DFT results

a-InGaZnO$_4$, O atom (bonded to 2 In, 1 Ga and 1 Zn; 3.86 Å from the defect) at an O vacancy holding two H (charge +2; as one H on metal and a hydroxyl; the missing O was bonded to 2 In, 1 Ga and 1 Zn; nearest metals In at 2.0 Å, Zn at 2.1 Å, Ga at 2.3 Å, In at 2.8 Å and Zn at 3.2 Å); r2SCAN (remark: such values missed their lab check; a learned potential made the glass); C_Q(¹⁷O): -2.47 MHz; asymmetry parameter of the nuclear quadrupole interaction: 0.50
amorphous In-Ga-Zn-O (In:Ga:Zn = 2:1:1), O atom (bonded to 2 In and 1 Ga; 2.81 Å from the defect) at an O vacancy holding two H (charge +2; as one H on metal and a hydroxyl; the missing O was bonded to 3 In and 1 Zn; nearest metals Zn at 1.8 Å, In at 2.1 Å, In at 2.4 Å, In at 2.4 Å and Ga at 3.8 Å); LAK on r2SCAN geometries (remark: such values missed their lab check; a learned potential made the glass); C_Q(¹⁷O): 5.09 MHz
amorphous In-Ga-Zn-O (In:Ga:Zn = 3:1:2), O atom (bonded to 2 In, 1 Ga and 1 Zn; 2.27 Å from the defect) at interstitial H (charge +1; as a hydroxyl; nearest metals Zn at 2.5 Å, Ga at 2.5 Å, In at 2.6 Å, In at 2.8 Å and In at 2.9 Å); LAK on r2SCAN geometries (remark: such values missed their lab check; a learned potential made the glass); C_Q(¹⁷O): 4.05 MHz
amorphous In-Ga-Zn-O (In:Ga:Zn = 4:2:3), O atom (bonded to 1 In, 2 Ga and 1 Zn at 1.86 to 2.17 Å), defect-free, quenched sample 1; HSE06 on r2SCAN geometries (remark: such values missed their lab check; a learned potential made the glass); C_Q(¹⁷O): 3.08 MHz
amorphous In-Ga-Zn-O (In:Ga:Zn = 1:3:2), O atom (neighbours Ga at 1.88 Å (which has 5 O), Zn at 2.01 Å (4 O), Zn at 2.02 Å (4 O), Ga at 2.07 Å (4 O); 2.43 Å from the defect) at interstitial H (charge -1; as H on metal; nearest metals Ga at 1.5 Å, Zn at 2.6 Å, Ga at 3.0 Å, Ga at 3.0 Å and Ga at 3.1 Å); r2SCAN (remark: such values missed their lab check; a learned potential made the glass; usually not the lowest form at this charge); C_Q(¹⁷O): -2.36 MHz; asymmetry parameter of the nuclear quadrupole interaction: 0.50
amorphous In-Ga-Zn oxide (In:Ga:Zn = 1:3:6), O atom (bonded to 4 Zn at 1.92 to 2.14 Å), defect-free, quenched sample 4; HSE06 on r2SCAN geometries (remark: such values missed their lab check; a learned potential made the glass); C_Q(¹⁷O): -1.39 MHz